Task: estimate the DD-r²SCANH result for CsPb2F5 (I4/mmm, tetragonal) (+1.6% [100] uniaxial strain, lateral dimensions fixed).
Answer: calculated minimum vertical band gap 6.456 eV

Task: estimate the HSE06+D3(BJ) result for NaCdI3 (C2/m, monoclinic).
Answer: calculated minimum vertical band gap 3.275 eV

Q: What does HISS give for ordered GeS0.2Se0.6Te0.2 (I4mm, tetragonal)?
A: The calculated minimum vertical band gap is 0.749 eV and the directionally averaged hole effective mass (harmonic mean) is 0.125 m0.

Q: What does HSE give for AgInSnS4 (I-4)?
A: The calculated minimum vertical band gap is 2.281 eV.